DFT results

L12 PdPt3 | DFT-PBEsol | incompressibility: 269 GPa
ordered K0.5Na0.5Au2 (P63mc) | PET-MAD-S 1.6 (machine-learned potential) | incompressibility: 69 GPa
S6Sn2Ti (C2/m) | PET-OMAD-S+D3(BJ) (machine-learned potential) | incompressibility: 47 GPa
AlMg (R-3m) | DFT-PBEsol | incompressibility: 55 GPa